Calculated properties

orthorhombic TiCuZnIn (space group #47)
functional: MS-B86bl
electronic DOS in a window of about ±0.2 eV centered on the Fermi energy: 0.773 states/eV per atom
average v_F: 3.489 10⁵ m/s

rhombohedral K₃TaSeTe₃ (space group #160)
functional: MACE-MPA-0 (machine-learned potential)
mean atomic volume: 39.7 Å³/atom